Compound & Space group & Case & Method & Volume [Å³ per atom] \\
\hline
Hf1 Ru2 Sb2 Zr1 & P$\bar{4}$m2 & +1.2% uniaxial strain parallel to [110] & DFT-HSE06 & 20.7 \\